First-principles data

Formula; Space group; Method; Electron band mass [m₀]
CsKSeO3; P-3m1; DFT (r2SCAN); 1.80